Formula  System  Method  Remark  Result
hydrogenated amorphous silicon-carbon alloy (a-SiC:H) with 42 at.% H (model composition Si40C44H60)  one Ar atom, one cell's bottleneck, 12 Si/12 C ring, center 1.4 Å from nearest undisplaced glass atom, min. contact Ar–H 2.23 Å  r2SCAN on r2SCAN+rVV10 geometries  not checked against measurements; the glass is a bond-switching model  energy barrier for permeation from the gas phase to the highest saddle point on the most favourable path through the glass 2.63 eV; overall diffusion barrier along the optimal minimum-energy path (MEP) through the glass, referenced to the lowest-energy site 2.03 eV
aqueous-phase Si–N bond cleavage by H2O in the silicon nitride model cluster Si(NH2)2F-NH2  extra explicit H2O: 3, medium: pure water, mechanism: associative  r2SCAN-D4/SMD//B3LYP-D4  this method missed its lab check; the change with temperature is unreliable; ωB97M-V's Si-N barriers are far below those from measured etch rates  base-10 logarithm of the per-bond Eyring rate (s⁻¹) in neat water at 80 °C 5.0; base-10 logarithm of the per-bond Eyring rate (s⁻¹) in neat water at 160 °C 4.5